Simulation summary

Task: estimate the r²SCAN+rVV10 result for an unsupported (001) slab of rutile TiO2 (space group P42/mnm) containing 10 cation layers (double-sided adsorption, 2 NH3 per side per (2×2) cell of 84 Å²) (remark: not checked against measurements).
Answer: surface stress component parallel to the 9.17 Å lattice vector (positive = tensile) 0.30 N/m, in-plane surface stress normal to the 9.17 Å lattice vector (positive = tensile) 0.30 N/m and absolute shear surface stress along the 9.17 Å lattice vector 0.05 N/m